Computed values

With r²SCAN, we obtain for low-density amorphous InGaZnO4 (mass density 4.75 g/cm³) containing an H_i defect (mean over O sites bonded to 2 In + 2 Zn) (remark: a learned potential made the glass; not checked against measurements) an energy relative to the average O site (charge +1) of -0.08 eV.